With a mean-field microkinetic model on RPBE//rev-vdW-DF2 (worse than guessing on published processes), we obtain for thermal ALD of Ru on Ru(0001) from RuCl4, then HCOOH (doses: 10 Pa for 2 s then 100 Pa for 10 s, with 5 s purges) (remark: this model missed its lab check; self-limited growth) a net GPC (Ru, 300 °C) of 0.20 atoms/nm² and a net GPC (Ru, 400 °C) of 0.79 atoms/nm². With a mean-field microkinetic model on RPBE//rev-vdW-DF2 (worse than guessing on published processes), we obtain for thermal ALD of RuSi on Ru/Si-terminated CsCl-type RuSi(110) from [RuCl2(CO)3]2, then SiHCl3, then H2 (doses: 10 Pa for 2 s then 100 Pa for 10 s then 100 Pa for 10 s, with 5 s purges) (remark: this model missed its lab check; growth from the precursor alone may be false; the model has no sink for the precursor's carbon, so any that stays limits growth; some by-products' volatility is assumed; self-limited growth, off the film's composition) a net GPC (Ru, 100 °C) of 0.69 atoms/nm², a net GPC (Si, 100 °C) of 0.00 atoms/nm², a net GPC (Ru, 200 °C) of 4.2 atoms/nm², a net GPC (Si, 200 °C) of 0.00 atoms/nm², a net GPC (Ru, 300 °C) of 4.2 atoms/nm² and a net GPC (Si, 300 °C) of 0.00 atoms/nm².